First-principles data

Crystal; Space group; Method; Result
lanthanum indium germanide (La₃In₄Ge); I4/mcm; r²SCAN; volume 28.7 Å³/atom
Pd-Pt compound Pd₅Pt₇; C2/m; r²SCAN; "states at the Fermi level per eV per atom of its element (Pd 4d) 1.21; states at the Fermi level per eV per atom of its element (Pt 5d) 1.40"
thallium erbium sulfide (TlErS₂); R3̄m; r2SCAN+rVV10; "hole mass (in the ab plane) 0.64 m_e; hole mass (along c) 0.19 m_e"
C13H12F3NO2; P21; r2SCAN+rVV10; volume 9.3 Å³/atom
Ba-Pd-Zn compound BaPd₂Zn; Pmmn; r²SCAN; states at the Fermi level 0.39 per eV per atom
barium gold phosphide (Ba₆Au₃P); P2₁/c; r²SCAN; states at the Fermi level 0.64 per eV per atom
Ca₆AsP₂N; P2₁/c; r²SCAN; distance to the next valence band 0.00 eV
Ni-Cu-Ga compound Ni₆CuGa₅; Cmmm; r²SCAN; "width of hyperbolic range 0.00 eV; mean interband ε2 from 800 to 2500 nm 9.4"
Cs4Rb3NaCl8; R-3m; r2SCAN+rVV10; volume 36.4 Å³/atom
FeKH₄P₄O₁₄; P1̄; r2SCAN+U+rVV10; "shear modulus 25.5 GPa; Young's modulus 63.4 GPa; Poisson ratio 0.24; density 2.76 g/cm³; hydrostatic bulk modulus 36.8 GPa; universal anisotropy index 2.5"
lanthanum cobalt boride (La₅Co₂B₆); R3̄m; r²SCAN; "electrons per atom (filled shells, La 5d) 2.3; band centre from the Fermi level (filled shells, La 5d) -1.86 eV; electrons per atom (filled shells, La 4f) 0.2; band centre from the Fermi level (filled shells, La 4f) -1.55 eV; electrons per atom (filled shells, Co 3d) 7.8; band centre from the Fermi level (filled shells, Co 3d) -1.99 eV"
magnesium rhodium boride (Mg₂Rh₂B); Cmmm; r²SCAN; "states at the Fermi level per eV per atom of its element (Rh 4d) 0.23; states at the Fermi level per eV per atom of its element (B 2p) 0.14"